compound & space group & case & functional & result \\
\hline
GaAl4As5 & Cm & - & MACE-MPA-0 (machine-learned potential) & formation energy -0.5 eV per atom \\
ScCdInO₄ & R3m & at 12 GPa & GGA-PBE & mean atomic volume 13 Å³/atom \\